DFT results

At the DFT-PBEsol level, Zr2TaC2 (space group C2/c) shows an incompressibility of 192 GPa.